{"formula": "Ag₄PdLa₅", "sg": "P4/mmm", "xc": "r²SCAN", "formation energy [eV per atom]": -0.36}
{"formula": "UAc₂Cs₂S₆", "sg": "C2/m", "xc": "r2SCAN+rVV10", "formation energy [eV per atom]": -2.05}
{"formula": "RhSr₂BaO₆", "sg": "P2₁/c", "xc": "r²SCAN", "formation energy [eV per atom]": -2.09}
{"formula": "MnMg₈", "sg": "I4/mmm", "xc": "r²SCAN", "formation energy [eV per atom]": 0.05}